crystal, symmetry, case, theory, remark, cell volume per atom [Å^3/atom]
CsRb2InBr3Cl, "Pm, no. 6", (001) plane strained biaxially by -1.6%, GGA-PBEsol, -, 38.7
Zr2CrMnFe2, "C2/m, no. 12", -, r2SCAN+rVV10, doubtful, 15.3
ScSbS2F2, "Pmn2_1, no. 31", -, optB88-vdW, -, 20.0
NaGaH, R-3m, -, GGA-PBEsol, -, 17.0